Computed values

Within MACE-MPA-0 (machine-learned potential), GdSb2O4Cl in P4/mmm, No. 123 is found to have a bulk modulus of 80 GPa. Within GGA-PBEsol, NbCu7 intermetallic in Fm-3m, No. 225 is found to have a bulk modulus of 160 GPa. Within SevenNet-l3i5 (machine-learned potential), NiAg5 intermetallic in Cmmm, No. 65 is found to have a bulk modulus of 114 GPa. CrPd2Ag intermetallic in P4/mmm, No. 123 was studied in rVV10, where its bulk modulus equals 132 GPa. Within GFN1-xTB (tight binding), Bi2SbSe4 in Imma (remark: doubtful: it relaxed to a cell whose proportions differ from the given one's by over 8%) is found to have a bulk modulus of 68 GPa. Zn3HgSe4 in Pmm2 was studied in GGA-PBEsol, where its bulk modulus equals 61 GPa. C3Ge12Si in R3m, No. 160 was studied in PET-MAD-S 1.6 (machine-learned potential), where its bulk modulus equals 89 GPa. Within GGA-PBEsol, KZrS2 in R-3m is found to have a bulk modulus of 62 GPa.